## stepped Si(001)-(2×1) with rebonded SB steps, H-terminated except at the reaction site, reaction Ge2H6(g) → Ge2H5* + H* (dissociative adsorption) at the two atoms of the upper terrace's last dimer (bare Si and bare Si), surface supercell of 4.73 nm²
r²SCAN+rVV10 results
zero-point vibrational contribution to the activation energy out of the adsorbed precursor state: -0.02 eV
difference in zero-point energy between the transition state and the separated reactants: -0.01 eV
zero-point correction to E_ads before reaction: 0.00 eV
change in the product's energy relative to the separated reactants on including ZPE: 0.03 eV

## α-cristobalite SiO2(101) with 4.9 single silanols per nm², reaction O-WF5* + H2Se → O-WF4(SeH)* + HF (co-reactant's ligand exchange; following O-H* + WF6 → O-WF5* + HF; the grafted W is bonded to one O of the surface), 1.63 nm² cell
r²SCAN+rVV10 results
ZPVE correction to ΔE‡ referenced to the adsorbed reactants: 0.02 eV
zero-point vibrational energy (ZPVE) correction to the transition state energy with respect to the isolated reactants: 0.07 eV
zero-point correction to the adsorption energy of the unreacted molecule: 0.05 eV
zero-point energy correction to the reaction energy (separated reactants to separated products): 0.03 eV